At the r2SCAN level, a (10-10)-oriented surface of F<sub>48</sub>FeNa<sub>8</sub>Ni<sub>8</sub>Tl<sub>7</sub> (P312) (remark: may be polar) shows a γ<sub>surf</sub> of 0.74 J m⁻².